monoclinic V2Fe3S4 (vanadium iron sulfide) in Cm, No. 8 was studied in DFT-PBEsol, where its mean distance from V to its 7 nearest neighbours equals 2.427 Å and its mean distance from Fe to its 7 nearest neighbours equals 2.381 Å.